Simulation summary

reaction Co(Me-amd)2(g) + 8/3 O3(g) → Co(s) + 4 CO2(g) + 4 HCN(g) + 7 H2(g), Me-amd: N,N'-dimethylacetamidinate
functional: ωB97M(2) with measured sublimation enthalpies
remark: the same calculation in ωB97M-V missed its lab check
enthalpy of reaction at 298 K: -16.71 eV